At the SevenNet-l3i5 (machine-learned potential) level, PbSi₅C₅Sn (#156) shows a cell volume per atom of 13.7 Å^3/atom. At the PET-MAD-S 1.6 (machine-learned potential) level, Y₄PTe₃ (#221) shows an isotropic shear modulus μ (Hill approximation) of 27.26 GPa, a Young's modulus (Voigt–Reuss–Hill average) of 71.85 GPa, a single-crystal elastic constant C11 of 159.7 GPa, a single-crystal elastic constant C12 of 18.68 GPa and a single-crystal elastic constant C44 of 12.60 GPa. At the rigid-ion Morse (force field) level, GeSi₃O₈ (#12) ((100) biaxial strain, ε = -1%) shows a cell volume per atom of 8.5 Å^3/atom. According to SevenNet-l3i5 (machine-learned potential), AlGaLi₂O₄ (#12) ((001) biaxial strain, ε = +1%) has an E_strain of 1.287 meV per atom and a direction-averaged in-plane stress σip (positive for tension) of 2.305 GPa.